Computed values

The point defect V_{W}⁰ (site 3 of 3) in trigonal ordered W0.75Mo0.25N (P3m1, no. 156) (calculated in a cell of 32 atoms) was studied in DFT (PBE), where its density of states within about 0.4 eV of the Fermi energy equals 0.605 states/eV per atom. Within DFT (PBEsol), Li4SiGeO6 (Cm) is found to have an average bond length from Ge to its 4 closest atoms of 1.773 Å and an average bond length from Si to its 4 closest atoms of 1.652 Å. The (001) surface of CoP (Pnma) (5.5 Å film) was studied in DFT (PBEsol), where its vacuum work function equals 5.25 eV. Within DFT (PBE), a slab cut parallel to the (010) plane of HfSnO4 (~10 Å thick ({110} of the parent tetragonal lattice)) is found to have a CBM depth below vacuum of 5.53 eV. Within DFT (PBEsol), monoclinic Ag8Br2SI5 (Cm, no. 8) (short dopant–dopant distance) (remark: doubtful) is found to have a pair binding energy (negative = bound) of -0.053 eV. Within HSE06@PBE, monoclinic KSb2(010) (C2/m, no. 12) (slab thickness = 6.3 Å) is found to have a CBM depth below vacuum of 2.36 eV. The (11-20) surface of ZrRuN2 (R-3m) (9.9 Å film) was studied in DFT (PBEsol), where its vacuum work function equals 4.07 eV. Within DFT (PBE), tetragonal ordered In0.5Ga0.5Bi (P42/nmc, no. 137) is found to have a formation energy of 0.03 eV/atom. The (11-20) surface of AgBiS2 (R-3m) (8.1 Å film) was studied in PBE0@PBE, where its ionization potential equals 5.68 eV. Within DFT (PBEsol), the point defect P_{O} in monoclinic Ge2N2O (Cm, no. 8) (1 out of 6) is found to have a lattice constant a of 5.775 Å, a unit cell dimension b of 9.614 Å, a cell length c of 5.119 Å, a mean distance between the dopant and its 2 nearest neighbours of 2.281 Å and a ΔV_atom/V_atom of 1.736 %. orthorhombic CoNi2Si6(001) (Immm, no. 71) (slab thickness = 17.0 Å) was studied in DFT-LDA, where its density of states within about 0.2 eV of the Fermi energy equals 0.169 states/eV per atom. NaLiTaNbO6 (R3) was studied in DFT (PBEsol), where its direction-averaged optical dielectric constant equals 4.118, its mean long-wavelength refractive index equals 2.029 and its extraordinary minus ordinary refractive index equals -0.391. monoclinic ScGaO3 (C2/m, no. 12) was studied in MACE-MPA-0+D3(BJ) (machine-learned potential), where its atomic volume equals 11.9 Å³ per atom. A sheet of Sn2SeS3 (P-3m1) (2 layers) was studied in DFT-LDA, where its average electron effective mass equals 0.35 m_0. Within SevenNet-0 (machine-learned potential), monoclinic CaSnGeO5 (C2/c, no. 15) is found to have a highest zone-center phonon frequency of the computed cell of 773.0 cm⁻¹. Within HSE06@PBE, orthorhombic ordered Ga0.6Al0.4P0.8As0.2(100) (Imm2, no. 44) (slab thickness = 5.9 Å) is found to have a computed energy gap of 1.14 eV. Within PET-OMAD-S (machine-learned potential), monoclinic BaHgPb (C2/m, no. 12) is found to have an atomic volume of 32.2 Å³ per atom. The (100) surface of MnVO4 (Cmmm) (6.3 Å film) was studied in DFT (PBEsol), where its mean nearest-neighbour distance equals 1.810 Å, its slab thickness d between the centres of the outermost atoms equals 5.891 Å and its smallest interatomic separation equals 1.724 Å. Within DFT (PBE), the (11-20) surface of ScInN2 (R-3m) (4.9 Å film) (remark: doubtful: it includes the strain energy of another functional's geometry) is found to have a surface energy γ of 2.21 J m⁻². Within DFT (PBE), the (001) surface of KSbS2 (C2/c) (8.9 Å film) is found to have a CBM depth below vacuum of 3.20 eV. Within DFT (PBEsol), the point defect V_{O}⁰ (site 2 of 4) in monoclinic ordered Sn0.25Ge0.25Si0.5O2 (C2, no. 5) (vs. pure elements, 24 atoms/cell) is found to have an energy of formation of 3.96 eV. Measurements on Al2O3 (C2/m) find a band gap of 7.4 eV (θ). θ-Al2O3 (C2/m, no. 12) was studied in HSE06+D3(BJ), where its computed energy gap equals 6.17 eV. The point defect V_{Ta}⁰ in a sheet of TaAsBr (calculated in a cell of 36 atoms) was studied in DFT (PBE), where its geometric thickness (center to center of the outermost atoms) equals 3.520 Å, its mean outward NN displacement Δr around the defect equals -0.001 Å and its maximum host-atom displacement equals 0.160 Å. hexagonal ZrWC2(11-20) (P-6m2, no. 187) (slab thickness = 4.6 Å) was studied in DFT (PBEsol), where its surface energy γ equals 2.79 J m⁻².